{"formula": "ordered TiSe0.5S2.5", "sg": "Pm", "xc": "HSE06+D3", "TiS3–TiSe3 mixing energy (P21/m endmembers as reference) [meV per atom]": 4.787}